Calculated properties

| crystal | case | functional | remark | shortest Cu-Cu bond length at the adsorbate/surface interface [Å] | shortest Cu-Al distance (adsorbate Cu, surface Al) [Å] | shortest O-Al distance (adsorbate O, surface Al) [Å] | shortest C-Al distance (adsorbate C, surface Al) [Å] | longest Cu–O bond in the adsorbed species [Å] | longest O–C bond in the adsorbed species [Å] |
|---|---|---|---|---|---|---|---|---|---|
| Cu(hfac)2 adsorbed on Al-terminated θ-CuAl2(001) precovered with 2.7 CH3 per nm² | 1.83 nm² cell, hfac: hexafluoroacetylacetonate | rev-vdW-DF2 | the surface itself rearranges; it may split as it lands | 2.41 | 2.59 | 1.76 | 2.10 | 2.10 | 1.49 |